First-principles data

1. the gas-phase ion-pair formation e⁻ + BH(OEt) → B(OEt)⁺ + H⁻ + e⁻: ωB97M-V//ωB97X-D3(BJ) (remark: not checked against measurements) thermochemical threshold energy at 0 K 10.31 eV
2. Pt(111) + 3.7 H/nm² (adsorbed on the bare surface), 0.80 nm² cell: r2SCAN+rVV10 (remark: from a provisional projection; r2SCAN+rVV10's magnetism here may be an artefact) mean H-Pt ICOHP (added H bonded to 1 Pt) -3.85 eV, mean H-Pt bond order ICOBI (added H bonded to 1 Pt) 0.65
3. splitting of Ir(CH2CHCH2)(CO)2* into co-products Ir(CO)2* and CH2CHCH2* on the (111) face of iridium: harmonic transition-state theory on optB88-vdW//rev-vdW-DF2 (remark: the same calculation in rev-vdW-DF2 missed its lab check on barriers) log10 of the forward rate constant in s⁻¹ (200 °C) 5.1, log10 of the forward rate constant in s⁻¹ (300 °C) 6.5, log10 of the forward rate constant in s⁻¹ (400 °C) 7.5, log10 of the backward rate constant in s⁻¹ (300 °C, per site at unit coverages) 5.2
4. aqueous cleavage of the B-O bond of B(OH)2-OSi(OH)3 (a cluster model of borosilicate glass) by F⁻ with NH4⁺, 3 further explicit waters, etchant at 1 mol/L, its parts already together, associative path: r2SCAN-D4/SMD//B3LYP-D4 (remark: this method missed its lab check) Gibbs energy barrier at 25 °C (largest rise from the reactants or any minimum reached first) 52.4 kJ/mol, log10 of the Eyring rate per bond in s⁻¹ (25 °C, 1 mol/L of preassociated etchant) 3.6
5. amorphous InGaZnO_x (In/Ga/Zn molar ratio 2/1/3), O atom (bonded to 1 In, 1 Ga and 2 Zn; 3.76 Å from the defect) at an O vacancy holding two H (charge +2; as one H on metal and a hydroxyl; the missing O was bonded to 1 In and 3 Zn; nearest metals Zn at 1.7 Å, Zn at 2.2 Å, Zn at 2.2 Å, In at 2.5 Å and Zn at 3.0 Å): LAK on r2SCAN geometries (remark: such values missed their lab check; a learned potential made the glass) quadrupole coupling C_Q of ¹⁷O 1.76 MHz
6. amorphous In-Ga-Zn oxide (In:Ga:Zn = 5:1:3), In atom (bonded to 5 O; 3.46 Å from the defect) at an O vacancy holding two H (charge 0; as two H on metals; the missing O was bonded to 3 In and 1 Zn; nearest metals In at 2.0 Å, In at 2.5 Å, Zn at 2.5 Å, In at 2.7 Å and In at 2.8 Å): HSE06 on r2SCAN geometries (remark: such values missed their lab check, which had only other elements; a learned potential made the glass; includes a lasting rearrangement of the glass) quadrupole coupling C_Q of ¹¹⁵In -188 MHz
7. clean (0001) face of Al2O3 in the alpha phase, C atom (bonded to H and 2 C, and to Al of the surface) of intact adsorbed benzene, coverage 0.73 per nm²: PBEsol ΔSCF on r2SCAN+rVV10 geometries core-level C 1s binding energy (from the vacuum level of the adsorbate-free surface, calibrated to one measured line) 290.62 eV
8. O2 on Se's site in free-standing monolayer 2H-MoSe2: rev-vdW-DF2 most stable charge with Fermi level in mid gap 0.00 e
9. clean GaN(0001)-2×2 with Ga adatoms, reaction C3H8(g) → CH(CH3)2* + H* (dissociative adsorption; CH(CH3)2 goes to the Ga rest atom and H to the Ga adatom) at an adatom and the nearest rest atom (bare Ga and bare Ga), 1.05 nm² cell: HSE06-D3(BJ)//r2SCAN+rVV10 (remark: r2SCAN+rVV10 missed its lab check on barriers) activation barrier (from the adsorbed state) 1.51 eV, transition-state energy (relative to the separated reactants) 1.07 eV, reverse barrier 1.54 eV, overall barrier (largest rise from any state to a later one) 1.51 eV
10. 4H-silicon carbide, substitutional Be on the C site, on the quasi-cubic site of C, net spin 1 μB at charge +3 and 0 μB at charge +2: DD-r2SCAN (remark: it has rearranged away from the named sites) transition level above valence band (+3/+2) 0.99 eV, transition level below conduction band (+3/+2) 2.51 eV
11. clean (0001) facet of Ru, inhibitor layer of benzaldehyde (bound by benzaldehyde → C7H5O* + ½ H2), 1.57 nm² cell, 0.6 molecules per nm²: r2SCAN+rVV10 fraction of the surface covered by the molecules' van der Waals spheres 0.26, diameter of the widest opening 8.0 Å, mean height of the molecules' top atoms above the surface 2.6 Å
12. β-Ga2O3:Mo (C2/m) with [Mo] = 1.6×10²¹ cm⁻³ (4.17% of the Ga sites), periodic array of neutral dopants, site beside 6 O, at the undoped r2SCAN lattice, no spin-orbit coupling: LAK on r2SCAN geometries (remark: not checked against measurements) calculated mean energy of the lowest majority-spin Mo d level in the gap (above the valence band edge) 2.24 eV, calculated bottom of the lowest majority-spin Mo d level in the gap (above the valence band edge) 2.21 eV, calculated top of the lowest majority-spin Mo d level in the gap (above the valence band edge) 2.26 eV, filling of the lowest majority-spin Mo d level in the gap 100 %, share on Mo of the lowest majority-spin Mo d level in the gap 82 %